First-principles data

compound & space group & system & method & remark & result \\
\hline
tetragonal Sr1 Te3 & P4/mbm & - & DFT-PBEsol & - & wavenumber of the lowest-lying optical phonon at the Brillouin zone centre (negative if imaginary) 11.17 1/cm \\
trigonal Cr1 F6 Ge1 In1 & P3 & uniaxially strained by -1.5% along [11-20] & r²SCAN+rVV10 & doubtful & wavenumber of the lowest-lying optical phonon at the Brillouin zone centre (negative if imaginary) 51.48 1/cm \\
open-framework elemental silicon (Si24) & - & - & spline MEAM (force field) & - & wavenumber of the lowest-lying optical phonon at the Brillouin zone centre (negative if imaginary) 68.05 1/cm \\
triclinic F5 N2 P1 & P1 & - & rVV10 & - & wavenumber of the lowest-lying optical phonon at the Brillouin zone centre (negative if imaginary) 18.17 1/cm \\
Y2BiO2 & I4/mmm & - & DFT-PBEsol & - & wavenumber of the lowest-lying optical phonon at the Brillouin zone centre (negative if imaginary) 61.98 1/cm \\
cubic Br1 Cs3 O4 S1 & P-43m & - & DFT-PBEsol & - & wavenumber of the lowest-lying optical phonon at the Brillouin zone centre (negative if imaginary) -45.43 1/cm; relative permittivity ε_r (electronic contribution, averaged over directions) 2.403; long-wavelength refractive index n_∞ averaged over polarisation directions 1.550; optical anisotropy Δn (n_e − n_o) 0.000 \\
tetragonal Cr1 V3 & P4/mmm & - & DFT-PBEsol & - & wavenumber of the lowest-lying optical phonon at the Brillouin zone centre (negative if imaginary) 152.1 1/cm \\
Ag2CdSiSe3Te & Cm & -3% biaxial strain in the (100) plane & DFT-r2SCAN & - & wavenumber of the lowest-lying optical phonon at the Brillouin zone centre (negative if imaginary) 20.17 1/cm \\
tetragonal Al4 In1 Pt1 Y1 & P4/mmm & - & DFT-PBEsol & - & wavenumber of the lowest-lying optical phonon at the Brillouin zone centre (negative if imaginary) 88.61 1/cm; ρ_ab (phonon-limited, 300 K) 14.27 μΩ-cm; phonon-induced electrical resistivity in the c direction at 300 K 35.83 μΩ-cm; e-ph coupling constant 0.395; electronic mean free path at T = 300 K 8.835 nm \\
orthorhombic Ag1 H1 Se1 & Aem2 & - & PBEsol+D3(BJ) & - & wavenumber of the lowest-lying optical phonon at the Brillouin zone centre (negative if imaginary) 31.37 1/cm \\
MgZn3SeTe2S & Pm & - & PET-OMat-S (machine-learned potential) & - & wavenumber of the lowest-lying optical phonon at the Brillouin zone centre (negative if imaginary) 34.97 1/cm \\
TiRuFeGe & F-43m & -1.5% uniaxial strain along [001] & DFT-r2SCAN & - & wavenumber of the lowest-lying optical phonon at the Brillouin zone centre (negative if imaginary) 225.0 1/cm \\
Al4N3As & P3m1 & at 3 GPa & DFT-r2SCAN & - & wavenumber of the lowest-lying optical phonon at the Brillouin zone centre (negative if imaginary) 25.57 1/cm \\
BaAgSi2P3 & P21/m & - & MACE-MPA-0 (machine-learned potential) & - & wavenumber of the lowest-lying optical phonon at the Brillouin zone centre (negative if imaginary) 32.82 1/cm \\
cubic Cd1 In1 Pd1 Ru1 & F-43m & - & PET-OMat-S (machine-learned potential) & - & wavenumber of the lowest-lying optical phonon at the Brillouin zone centre (negative if imaginary) 131.8 1/cm \\
CdSnSeO6 & P312 & - & DFT-HSE06 & - & wavenumber of the lowest-lying optical phonon at the Brillouin zone centre (negative if imaginary) 112.3 1/cm \\
orthorhombic Ge1 Si2 V1 W2 & Cmmm & - & MACE-MPA-0 (machine-learned potential) & - & wavenumber of the lowest-lying optical phonon at the Brillouin zone centre (negative if imaginary) -167.0 1/cm \\
rhombohedral Mo3 Se8 Sn1 & R-3 & - & DFT-PBEsol & - & wavenumber of the lowest-lying optical phonon at the Brillouin zone centre (negative if imaginary) 46.37 1/cm \\
orthorhombic Hf1 O8 Si2 Ti1 & C222 & uniaxially strained by -2.25% along [010] & DFT-PBEsol & - & wavenumber of the lowest-lying optical phonon at the Brillouin zone centre (negative if imaginary) 120.4 1/cm \\
Nb4Ni4SiGe3 & I4mm & - & DFT-r2SCAN & - & wavenumber of the lowest-lying optical phonon at the Brillouin zone centre (negative if imaginary) 108.4 1/cm \\
monoclinic O6 Sb1 Sr2 Y1 & C2/m & - & MACE-MPA-0 (machine-learned potential) & - & wavenumber of the lowest-lying optical phonon at the Brillouin zone centre (negative if imaginary) 68.53 1/cm \\
trigonal Te6 Ti2 Zr1 & P-31m & - & DFT (LDA) & - & wavenumber of the lowest-lying optical phonon at the Brillouin zone centre (negative if imaginary) 82.18 1/cm \\
HgZnS2 & I-42d & at 4.5 GPa & DFT-HSE06 & - & wavenumber of the lowest-lying optical phonon at the Brillouin zone centre (negative if imaginary) 35.69 1/cm \\
hexagonal B6 Mo1 Sc2 & P6/mmm & - & PET-OMAD-S (machine-learned potential) & - & wavenumber of the lowest-lying optical phonon at the Brillouin zone centre (negative if imaginary) 245.6 1/cm \\